crystal & case & method & polar emission angle of HfOS on clearing the surface [degrees] & in-plane translational energy of HfOS on leaving the surface [eV] & internal kinetic energy of HfOS at the moment of escape [eV] & lattice kinetic energy as the departing HfOS clears the slab [eV] & max atomic displacement (slab atoms, at the time of HfOS escape) [angstrom] \\
\hline
reconstructed clean monoclinic HfO$_2$(001) after replacing O with S at a density of 2.8 per nm² & recoil ejection of HfS from the surface, outward-normal kick to the whole HfS group incl. shared ligands, 4 Hf-O, 1 Hf-S and 1 S-Hf bonds to the surface, Hf 1.16 Å below the highest atom, 1.06 nm² cell, 0 K, one trajectory, 18.43 eV recoil & r2SCAN molecular dynamics & 41 & 1.05 & 0.32 & 2.88 & 0.96 \\